First-principles data

| compound | symmetry | functional | remark | result |
|---|---|---|---|---|
| Cd3Hg2Te5 | R3m | MACE-MPA-0 (machine-learned potential) | without LO-TO splitting | highest-frequency Γ mode without LO–TO splitting 146 cm⁻¹ |
| Hf4 O10 Zr1 | C2/m | MACE-MPA-0 (machine-learned potential) | - | ΔEf -3.62 eV atom⁻¹ |